DFT results

When isopropoxodimethylaluminium adsorbed on a full inhibitor layer of butanethiol (bound by BuSH → C4H9S* + ½ H2; 5.7 per nm²) on clean Ru(0001) surface (simulation cell cross-section 1.57 nm²) is calculated with r2SCAN+rVV10, the shortest distance from the molecule's Al to an inhibitor's H is 2.51 Å, the height of the precursor's Al relative to the undisturbed layer's topmost non-H atom is 2.5 Å and the net Bader charge on the adsorbed molecule is 0.01 e.